ZrNbTi₂Ge₂ in I4mm by optB88-vdW (remark: doubtful: it includes the strain energy of another functional's geometry) => mixing energy relative to NbTiGe and ZrTiGe in the I4/mmm structure -6.657 meV per atom